Calculated properties

Formula & Space group & Functional & Isotropic shear modulus μ (Hill approximation) [GPa] & Polycrystalline Young's modulus (Hill) [GPa] & Voigt-Reuss-Hill Poisson ratio ν_VRH & Longitudinal sound velocity v_l (polycrystalline) [km s⁻¹] & Shear sound speed (polycrystalline) [km s⁻¹] & θ_D from elastic constants [K] \\
\hline
La4Cd4SiGe3 & C2 & PET-MAD-S 1.6 (machine-learned potential) & 29.31 & 76.51 & 0.305 & 3.934 & 2.083 & 235.1 \\